First-principles data

Crystal  Space group  Functional  Electrons per atom (filled shells, Au 5d)  Band centre from the valence band top (filled shells, Au 5d) [eV]  Electrons per atom (filled shells, F 2p)  Band centre from the valence band top (filled shells, F 2p) [eV]
Au2F5  P-1  r2SCAN  8.9  -3.03  5.6  -4.21